Calculations on NiP2O7 [R-3, no. 148] with r²SCAN+U yield an electron density of states mass of 8.4 m_e, an effective density of conduction states at 300 K of 6.1e+20 per cm³, a distance to the next conduction band of 0.00 eV, a hole mass of 3.9 m_e, a hole density of states mass of 12 m_e and an effective density of valence states at 300 K of 1.1e+21 per cm³.
With r²SCAN+rVV10, we obtain for Cs3Na2Br5 [Immm, no. 71] an electron density of states mass of 0.37 m_e, an effective density of conduction states at 300 K of 5.7e+18 per cm³, a distance to the next conduction band of 0.63 eV, a hole mass of 3.1 m_e, a hole density of states mass of 2.7 m_e and an effective density of valence states at 300 K of 1.1e+20 per cm³.
Calculations on Mg2VF6 [P42/mnm, no. 136] with r²SCAN+U yield an electron density of states mass of 0.34 m_e, an effective density of conduction states at 300 K of 5e+18 per cm³, a distance to the next conduction band of its spin of 1.08 eV, a distance to the conduction bottom of the other spin of 0.29 eV, a hole mass of 39 m_e and a hole density of states mass of 12 m_e.
Calculations on Cu2CdSiTe2Se2 [Fmm2, no. 42] with r²SCAN+rVV10 yield an electron density of states mass of 0.15 m_e, an effective density of conduction states at 300 K of 1.5e+18 per cm³, a distance to the next conduction band of 1.09 eV, a hole mass of 0.55 m_e, a hole density of states mass of 0.93 m_e and an effective density of valence states at 300 K of 2.3e+19 per cm³.
Calculations on potassium octafluororhenate(VI) [Pnma, no. 62] with r2SCAN yield an electron density of states mass of 13 m_e, an effective density of conduction states at 300 K of 1.2e+21 per cm³, a distance to the next conduction band of its spin of 0.00 eV, a distance to the conduction bottom of the other spin of 0.82 eV, a hole mass of 25 m_e and a hole density of states mass of 15 m_e.
With r²SCAN+rVV10, we obtain for CaBi2S4 [Cmcm, no. 63] an electron density of states mass of 0.37 m_e, an effective density of conduction states at 300 K of 5.7e+18 per cm³, a distance to the next conduction band of 0.05 eV, a hole mass of 0.67 m_e, a hole density of states mass of 1.6 m_e and an effective density of valence states at 300 K of 5e+19 per cm³.
Calculations on K2TiHF7 [P21/m, no. 11] with r2SCAN yield an electron density of states mass of 48 m_e, an effective density of conduction states at 300 K of 8.4e+21 per cm³, a distance to the next conduction band of 0.00 eV, a hole mass of 22 m_e, a hole density of states mass of 29 m_e and an effective density of valence states at 300 K of 3.9e+21 per cm³.
Calculations on GeSiAsP [P3m1] with r²SCAN+rVV10 yield an electron density of states mass of 1.2 m_e, an effective density of conduction states at 300 K of 3.2e+19 per cm³, a distance to the next conduction band of 0.20 eV, a hole mass of 0.33 m_e, a hole density of states mass of 0.57 m_e and an effective density of valence states at 300 K of 1.1e+19 per cm³.